Simulation summary

Q: What does r²SCAN give for Ag₅Ga₂Sn (Immm)?
A: The ΔEf is 0.1 eV atom⁻¹.

Task: estimate the r²SCAN+U result for Tl₂UPuBr₈ (P2/m).
Answer: ΔEf -1.5 eV atom⁻¹

Task: estimate the r²SCAN+rVV10 result for C3H10NO5P (P21/c).
Answer: ΔEf -0.8 eV atom⁻¹

Q: What does r²SCAN give for MgCo₂Ge₂ (I4/mmm)?
A: The ΔEf is -0.1 eV atom⁻¹.

Task: estimate the r²SCAN+U+rVV10 result for Cs₂InTiCl₆ (Immm).
Answer: ΔEf -1.9 eV atom⁻¹

Task: estimate the r²SCAN result for CaAu5Zn2 (Immm).
Answer: ΔEf -0.4 eV atom⁻¹

Q: What does r²SCAN give for SrCaPd₂Zn₂ (P-3m1)?
A: The ΔEf is -0.6 eV atom⁻¹.

Task: estimate the r²SCAN result for Na₃Ca₂NbO₆ (Fddd).
Answer: ΔEf -2.7 eV atom⁻¹